DFT results

| compound | space group | system | functional | hole drift mobility along the second-best axis at room temperature from AMSET [cm² V⁻¹ s⁻¹] | relative contribution of polar optical phonons to hole scattering in the pure crystal at room temperature [%] | 1/τ_POP (holes, pure crystal, 300 K) [per ps] | AMSET-calculated mobility at room temperature for a hole concentration of 10¹⁹ cm⁻³ [cm² V⁻¹ s⁻¹] | electrical conductivity σ computed with AMSET for 10¹⁹ cm⁻³ hole doping at room temperature [S/cm] | doping-optimised p-type AMSET power factor along the most favourable axis at room temperature [μW/(cm K²)] |
|---|---|---|---|---|---|---|---|---|---|
| CdZnGe2P4 | No. 82 | temperature: 300, carriers: holes, doping: 19 | r²SCAN | 243 | 87 | 11.5 | 119 | 190 | 46.7 |